First-principles data

With HSE06 hybrid DFT, we obtain for Co on In's site in bixbyite In2O3 (Ia-3) (charge +1, spin 1/2, on the In site with 6 O at a mean 2.18 Å, about S6 symmetry, nucleus: In with 6 O at 2.17 to 2.21 Å, 5.07 Å from the atom with the most spin, mean of 6 alike) (remark: the isotropic part lacks core polarization) an A(¹¹⁵In) principal value (smallest in magnitude) of 2.27 MHz, a ¹¹⁵In A-tensor principal component (middle in magnitude) of 2.42 MHz and a ¹¹⁵In hyperfine A-tensor eigenvalue with the largest absolute value of 2.75 MHz.